Calculated properties

HSE06 run on a Si dangling bond (backed by three C) with N in place of the Si near the interface of Al2O3 on 4H-SiC(0001), 0.9 Å into the 4H-SiC from interface 1, the Si face, (0001), of 4H-SiC against Al2O3 (remark: one site in one model) finished: shortest bond length of the N atom, to C, charge state -1 = 1.498 Å, atomic charge of N in the intrinsic atomic orbital basis, charge state -1 = -0.31 e, maximum Hirshfeld spin moment on a single atom (N), charge state -1 = 0.56 Bohr magnetons